Formula, System, Functional, Remark, Result
amorphous Al2O3 surface with an OH density of 7.2 nm⁻², "reaction CHO2* + H* → HCOOH at a full inhibitor layer of HCOOH (bound by HCOOH + OH* → CHO2* + H2O; 4.5 per nm²), 1.11 nm² of surface per supercell", transition-state theory on ωB97M-V//r²SCAN+rVV10, r2SCAN+rVV10 missed its lab check on layers' densities and losses; one patch of a glass that a learned potential made; other bonds change too; the slab has a lower form, Arrhenius activation energy of the forward reaction (250 °C) 1.11 eV; log10 of the rate constant of the forward reaction in s⁻¹ (250 °C) 2.8; log10 of the reverse rate constant in s⁻¹ (250 °C) 11.5; Arrhenius activation energy of desorption of the gaseous product (250 °C) 0.42 eV; log10 of the rate constant of desorption of the gaseous product in s⁻¹ (250 °C) 12.5
amorphous HfO2 surface with an OH density of 6.7 nm⁻², "reaction C11H19O2* + H* → Hthd at a full inhibitor layer of 2,2,6,6-tetramethyl-3,5-heptanedione (enol) (bound by Hthd + OH* → C11H19O2* + H2O; 1.7 per nm²), 1.19 nm² of surface per supercell", transition-state theory on r²SCAN+rVV10, this method missed its lab check on layers' densities and losses; one patch of a glass that a learned potential made, Arrhenius activation energy of the forward reaction (250 °C) 1.22 eV; log10 of the prefactor of the forward reaction in s⁻¹ (250 °C) 12.9; log10 of the rate constant of the forward reaction in s⁻¹ (250 °C) 1.2; log10 of the reverse rate constant in s⁻¹ (250 °C) 10.9; Arrhenius activation energy of desorption of the gaseous product (250 °C) 0.90 eV; log10 of the prefactor of desorption of the gaseous product in s⁻¹ (250 °C) 18.6